Calculated properties

r²SCAN predicts that tetragonal BaRh2B2 in I4/mmm has a shear modulus of elasticity of 55 GPa and a Young modulus of 139 GPa.